DFT results

Formula, System, Method, Remark, "log10 of the equilibrium site occupancy (fraction of sites) by the intact molecule at 250 °C, neglecting reactions"
amorphous SiO2 film surface with an areal OH density of 4.1/nm², "tetraisopropoxohafnium adsorbed on a full inhibitor layer of acetic acid (bound by AcOH + OH* → C2H3O2* + H2O; 3.4 per nm²), supercell area 1.45 nm², p_gas = 10 Pa", transition-state theory on optB88-vdW//r2SCAN+rVV10, not checked against measurements; one patch of a glass that a learned potential made; the slab has a lower form; with estimated vibrations, -1.1